Calculated properties

revM06 predicts that rhombohedral CsRb₄CuSb₂ (R3̄m, No. 166) (remark: doubtful: it includes the strain energy of another functional's geometry) has an energy of mixing from Cs5CuSb2 and Rb5CuSb2 in the R-3m structure of -11.21 meV/atom.

hybrid DFT (HSE06) gives the tetragonal Li₄IrO₅(110) surface (I4/m, No. 87) (film 9.4 angstroms in thickness) (remark: doubtful: it includes the strain energy of another functional's geometry) a surface energy of 0.4 J/m².

DFT-PBEsol predicts that Pt at the Rh position (Pt(Rh)) in orthorhombic La₅Rh₂In (Fmmm, No. 69) (1/8 substitution) has a density of states within about 0.4 eV of the Fermi level of 1.052 states/eV per atom.

WC gives the hexagonal Y₆RuSb₂(101̄0) surface (P6̄2m, No. 189) (film 7.0 angstroms in thickness) a density of states within about 0.2 eV of the Fermi level of 1.187 states/eV per atom.

DFT-PBEsol predicts that In4P3As (P3m1) has a shear modulus (Hill average) of 30.19 GPa, a Young's modulus (Hill average) of 78.22 GPa, an elastic constant C11 of 107.5 GPa, an elastic constant C12 of 46.81 GPa and an elastic constant C13 of 35.09 GPa.

HSE06+D3(BJ) gives monoclinic As2Se3 (P21/c) a computed widest gap near the Fermi level of 2.041 eV and a computed gap between filled and empty levels of 2.041 eV. Experimentally, it has a band gap of 1.8 eV.

hybrid DFT (HSE06) gives the hexagonal Ba₂Ga₃Si(112̄0) surface (P6̄m2, No. 187) (film 6.5 angstroms in thickness) a density of states within about 0.2 eV of the Fermi level of 0.544 states/eV per atom.

HSEsol predicts that FeSi-type PdAl has a density of states within about 0.4 eV of the Fermi level of 0.231 states/eV per atom.

OFR2 predicts that Zr at the Ti position (Zr(Ti)) in rhombohedral ordered Hf₀.₇₅Ti₀.₂₅Al₂ (R3m, No. 160) (1/4 substitution) (remark: doubtful: it includes the strain energy of another functional's geometry) has a substitution energy of -0.7 eV.

DFT (r2SCAN) gives orthorhombic Ba₇ZrCa₄Au₄ (Imm2, No. 44) (far configuration) a shortest distance between the two Zr atoms of 5.225 Å.

r2SCAN+D3(BJ) gives Sb substituting for Te in Hf2Se3Te (C2/m) (1 in 4) a lattice constant a of 26.59 Å, a lattice constant b of 3.761 Å, a lattice constant c of 6.572 Å, a mean distance from the doped site to its 3 nearest neighbours of 2.874 Å and a change in volume per atom of -1.077 %.

DFT-PBEsol predicts that orthorhombic Fe₄CoNiSn₆ (Immm, No. 71) has an energy of mixing from Fe2CoSn3 and Fe2NiSn3 in the Cmmm structure of -3.281 meV/atom, a Poisson's ratio (Hill average) of 0.276, a longitudinal speed of sound in a polycrystal of 5.137 km/s, a transverse speed of sound in a polycrystal of 2.856 km/s and an elastic Debye temperature of 369.7 K.

rVV10 predicts that a neutral missing Te atom (V(Te)) (site 5 of 9) in trigonal InSb₅Te₉ (P3m1, No. 156) (supercell size: 45 atoms) has a computed gap between filled and empty levels of 0.000 eV.

DFT-PBEsol gives a (001) thin film of CoRh₂Te₄ (approximately 12 Å thick, indexed in the unit cell of the ordered structure) a net magnetic moment of 0.0 μB per atom.

hybrid DFT (HSE06) predicts that tetragonal MgLaY (I4mm, No. 107) (remark: doubtful: it includes the strain energy of another functional's geometry) has a formation energy of -0.1 eV per atom.

DFT (r2SCAN) predicts that a neutral F vacancy (site 1 of 3) in AgRhF5 (C2/c) (28-atom cell) has a mean outward shift of the defect site's first shell of neighbours of -0.482 Å and a largest shift of a host atom of 1.078 Å.

PET-OMat-S+D3(BJ) (machine-learned potential) predicts that Sb4TeSe5 (Cm) has a formation energy of -0.3 eV per atom.

PBEsol+DMFT predicts that Pb at the Ti position (Pb(Ti)) (site 1 of 2) in hexagonal Ti₄ZnInO₂ (P6̄m2, No. 187) (1/16 substitution) has a largest lasting moment of a d shell in the paramagnet of 0.314 μB and a largest instantaneous moment of a d shell of 1.649 μB.

mBEEF gives the cubic ZrPtPdIn(110) surface (F4̄3m, No. 216) (film 9.3 angstroms in thickness) (remark: doubtful: it includes the strain energy of another functional's geometry) a surface energy of 1.3 J/m².

hybrid DFT (HSE06) gives Sc at the Hf position (Sc(Hf)) in monoclinic Hf₂Zr₃TiN₆ (C2/m, No. 12) (1/6 substitution) a substitution energy of -0.8 eV.

PBEsol+SOC gives Fe at the Ge position (Fe(Ge)) in monoclinic strontium orthogermanate (P2₁/c, No. 14) (1/4 substitution) a net spin moment of the cell of 3.996 μB, a largest spin moment on one atom of 2.892 μB and a largest orbital moment on one atom, in size of 0.017 μB.

SOGGA predicts that a neutral Zn self-interstitial (Znᵢ) in rhombohedral SrMg₄AgZn₂ (R3̄m, No. 166) (supercell size: 32 atoms) has a density of states within about 0.4 eV of the Fermi level of 0.424 states/eV per atom.

hybrid DFT (HSE06) predicts that S at the O position (S(O)) in cubic strontium gallium tantalate (Fm3̄m, No. 225) (1/18 substitution) (remark: doubtful: the cell's symmetry or starting geometry may have kept it from a lower structure) has a computed widest gap near the Fermi level of 4.359 eV and a computed gap between filled and empty levels of 4.359 eV.

rVV10 gives orthorhombic ZrGeSSe₃ (Cmc2₁, No. 36) a volume of 25 Å³ per atom.

r2SCAN+rVV10 predicts that monoclinic Ge₂SnF₈ (C2/m, No. 12) has a lattice constant a of 9.183 Å, a lattice constant b of 7.176 Å and a lattice constant c of 5.089 Å.

hybrid DFT (HSE06) predicts that the (001) surface of ScAsSe (Pnma) (4.5 Å film) has a computed smallest direct gap of 1.309 eV.

DFT-PBEsol gives a neutral Fe vacancy in TaFeAs (Pnma) (24-atom cell) a density of states within about 0.4 eV of the Fermi level of 0.628 states/eV per atom.

HISS predicts that the orthorhombic RbCuO₂(100) surface (Cmcm, No. 63) (film 4.9 angstroms in thickness) has a computed band gap of 3.9 eV.

hybrid DFT (HSE06) gives the (10-10) surface of LaAgAl4Ge2 (R-3m) (3.7 Å film) a density of states within about 0.2 eV of the Fermi level of 0.458 states/eV per atom.

hybrid DFT (HSE06) gives Mn at the Ta position (Mn(Ta)) in trigonal TaNb₂MoC₂ (P3m1, No. 156) (1/4 substitution) a density of states within about 0.4 eV of the Fermi level of 0.299 states/eV per atom, a spin polarisation near the Fermi level of 12.05 %, a net spin moment of the cell of 2.809 μB and a largest spin moment on one atom of 3.677 μB.

hybrid DFT (HSE06) predicts that Cr at the W position (Cr(W)) in a sheet of WMo₂S₆ (1/4 substitution) has a computed widest gap near the Fermi level of 1.911 eV and a computed gap between filled and empty levels of 1.911 eV.

GAM predicts that In at the As position (In(As)) in tetragonal Cu₃AsS₄ (I4̄2m, No. 121) (1/4 substitution) has a density of states within about 0.4 eV of the Fermi level of 0.414 states/eV per atom.